Within ωB97M-V//ωB97X-D3(BJ), gaseous OsOCl (name: chlorooxoosmium) (remark: spin-contaminated) is found to have an Os-centred 6s character of the orbital holding the additional electron in the structurally relaxed anion of 56 %, an Os-centred 5d character of the orbital holding the additional electron in the structurally relaxed anion of 35 %, an O-centred 2p character of the orbital holding the additional electron in the structurally relaxed anion of 8 % and an RMS radius of the excess-electron orbital in the relaxed anion of 1.6 Å.

Within ωB97M-V//ωB97X-D3(BJ), gaseous OsF (name: osmium monofluoride) is found to have an Os-centred 6s character of the orbital holding the additional electron in the structurally relaxed anion of 78 %, an Os-centred 5d character of the orbital holding the additional electron in the structurally relaxed anion of 19 % and an RMS radius of the excess-electron orbital in the relaxed anion of 1.9 Å.